Computed values

[B2GP-PLYP-D3(BJ)//ωB97X-D3(BJ)] gas-phase dissociative electron attachment e⁻ + MoEtCl3 → MoCl3⁻ + C2H5 (remark: not checked against measurements): thermodynamic energy threshold E_thr at 0 K = -0.11 eV
[LAK + defect scattering theory] copper (space group Fm-3m, No. 225), Te_Cu: residual resistivity per atomic percent in the dilute limit = 7.70 μΩ cm per at.%
[r2SCAN+rVV10] methylated amorphous SiO2 (a model of SiOCH), with 2.8 Si-CH3 and 1.4 OH per nm², H2 adsorbed on a full inhibitor layer of butylphosphonic acid (bound by BuPO3H2 + OH* → PC4H10O3* + H2O; 0.7 per nm²), 1.45 nm² cell (remark: this method missed its lab check on layers' densities and losses; one patch of a glass that a learned potential made; the slab may have a lower form): ΔE_ads for the molecularly adsorbed state (negative = stable) = -0.09 eV
[rev-vdW-DF2] CH2CC* decomposition to CH2* and C2* over the N-terminated (10-11) facet of epsilon-TaN (remark: this method missed its lab check): barrier height from the adsorbed reactant to the transition state = 1.44 eV